First-principles data

We ran one-shot HSE06 on r2SCAN+rVV10 orbitals and geometries on a free-standing (100) film of 6 cation layers cut from polar orthorhombic (Pca21) HfO2 (polar axis c, at -3% biaxial strain, bare) (remark: not checked against measurements) and found that its surface energy per unit area (mean of both faces, relative to the equally strained crystal) is 1.56 J m⁻², its energy relative to the unstrained bulk monoclinic (P21/c) phase is 551.0 meV per cation and its relative energy of the identically strained bulk counterpart (unstrained monoclinic P21/c bulk taken as zero) is 164.3 meV per cation.
When a freestanding Hf$_{0.5}$Zr$_{0.5}$O$_2$ membrane with (110) faces and 3 cation layers, derived from the centrosymmetric Pbcn polymorph (indexed on a 5.0 × 5.7 × 5.2 Å cell, Hf and Zr in alternate planes, bare) is calculated with LDA on r2SCAN+rVV10 geometries (remark: not checked against measurements), the surface energy per unit area (mean of both faces) is 1.55 J m⁻², the ΔE vs. bulk monoclinic (P21/c) is 827.4 meV per cation, the polymorph energy of the bulk from which the slab was cut, measured from the monoclinic (P21/c) bulk is 194.3 meV per cation and the abs(E$_{vac}$(top face) − E$_{vac}$(bottom face)) is 0.00 eV.